Simulation summary

According to DFT (r2SCAN), the Σ41 (338)[1-10] symmetric tilt grain boundary in bcc Ta (remark: not checked against measurements) has a work of separation of the perfect crystal along the grain boundary planes of 5.86 J/m².
According to DFT (r2SCAN), the (431) twinning boundary in β-phase Sn (remark: not checked against measurements) has a work of separation of the perfect crystal along the grain boundary planes of 1.06 J/m².
At the DFT (r2SCAN) level, symmetric [11̄00] tilt GB on the (224̄1) plane in hcp Zr (remark: not checked against measurements) shows a work of separation of the perfect crystal along the grain boundary planes of 3.60 J/m².